Q: What does r2SCAN give for O interstitial at the asymmetric Σ75 (3 -4 0)/(2 -11 10) grain boundary in fcc Rh (misorientation 52.2°) (site ranked 3 of 164 by stability with a machine-learned interatomic potential (1 = most stable), 0.92 solute atoms/nm²)?
A: The shortest O-Rh distance is 2.00 Å, the Bader charge of the O solute is -0.87 e and the Voronoi volume of the O solute is 11.1 Å³.